Computed values

We ran the Boltzmann equation for a metal (on r2SCAN's electron-phonon coupling, with PBEsol's spin-orbit correction) on TaRu2 (Pnma) (spin-orbit: if heavy) and found that its phonon-limited resistivity at 300 K is 40.80 μΩ cm, its phonon-limited resistivity at 300 K along the best direction in r2SCAN, with any correction for spin-orbit coupling is 32.32 μΩ cm, its ratio of the highest to the lowest resistivity by direction in r2SCAN, with any correction for spin-orbit coupling is 2.36, its mean free path of electrons at 300 K is 4.1 nm, its Drude lifetime of the electrons at 300 K in r2SCAN, with any correction for spin-orbit coupling is 9.8 fs and its resistivity at 300 K of a square wire 8 nm wide in r2SCAN, with any correction for spin-orbit coupling is 43.0 μΩ cm. When InSi$_{2}$P (Pmn2$_{1}$) is calculated with r2SCAN+rVV10, the volume is 22.6 Å³ per atom. We ran r²SCAN on ZnGeO3 (Pnma) and found that its bulk modulus is 233 GPa. When Li2Pt3P (P4132) is calculated with r²SCAN, the bulk modulus is 151 GPa. When InGa12AlN14 (Pmm2) (temperature: 300, bands: hse06, carriers: holes, doping: 19) is calculated with strained cells' stresses (r2SCAN), the longitudinal modulus, as AMSET was given it is 336 GPa. When TiAl$_{5}$ intermetallic (P2/m) is calculated with r²SCAN, the volume is 15.9 Å³ per atom. We ran Meep, on r2SCAN with the gap of HSE06 on beta-NbON and found that its wire-grid extinction ratio at 248 nm is 44.4 dB and its wire-grid transmittance at 248 nm is 38 %. When the ytterbium beryllium phosphide YbBe$_{2}$P$_{2}$ (P-3m1) (temperature: 300, grain: 50) is calculated with Boltzmann equation in PET-OMat, on a structure that the potential relaxed and DFT didn't, the mean lattice thermal conductivity at 300 K by the Boltzmann equation in a learned potential is 29.90 W/(m K), the lattice thermal conductivity in its best direction at 300 K by the Boltzmann equation in a learned potential is 36.20 W/(m K), the lattice thermal conductivity in its worst direction at 300 K by the Boltzmann equation in a learned potential is 17.28 W/(m K), the ratio of the best direction's lattice thermal conductivity to the worst's at 300 K by the Boltzmann equation in a learned potential is 2.09, the mean lattice thermal conductivity with one isotope of each element at 300 K by the Boltzmann equation in a learned potential is 30.42 W/(m K) and the mean width of the phonons, as a share of their frequency, at 300 K by the Boltzmann equation in a learned potential is 0.97 %. When the sodium zinc phosphide NaZnP (P4/nmm) is calculated with r²SCAN, the formation energy is -0.53 eV per atom. We ran HSE on Rb4KTlCd2Ga2Se8 (P1) and found that its theoretical band gap is 3.08 eV. We ran HSE on CsAgTe (C2/m) (carriers: both) and found that its electron mass in HSE06, in the lightest direction is 0.17 mₑ, its electron mass in HSE06, in the heaviest direction is 0.43 mₑ, its assured density-of-states mass of the electrons in HSE06 is 0.24 mₑ, its complexity factor of the electrons in HSE06 is 1, its assured complexity factor of the electrons in HSE06 is 1 and its least vertical distance from the electrons' band to the next, near its edge, in HSE06 is 0.42 eV. We ran r2SCAN+rVV10 on the magnesium mercury selenide Mg$_{3}$HgSe$_{4}$ (P-43m) and found that its lattice thermal conductivity along a at 300 K by the Boltzmann equation in r2SCAN is 3.04 W/(m K), its lattice thermal conductivity along b at 300 K by the Boltzmann equation in r2SCAN is 3.04 W/(m K), its lattice thermal conductivity along c at 300 K by the Boltzmann equation in r2SCAN is 3.04 W/(m K), its free path beyond which half of the heat is carried at 300 K by the Boltzmann equation in r2SCAN is 17.4 nm, its mean lattice thermal conductivity with one isotope of each element at 300 K by the Boltzmann equation in r2SCAN is 3.13 W/(m K) and its share of the heat-carrying phonons' scattering that is by four-phonon collisions at 300 K by the Boltzmann equation in r2SCAN is 26.6 %.